Simulation summary

rev-vdW-DF2 run on the reaction SiCl* → Cl* + Si* on Ru/Si-terminated CsCl-type RuSi(110) precovered with 6.2 P per nm², 0.97 nm² cell (remark: this method missed its lab check on clean surfaces' barriers; the surface itself rearranges; the barrier may be too high, as the path starts above the reactants' lowest state) finished: reverse activation barrier from the separately adsorbed products = 0.05 eV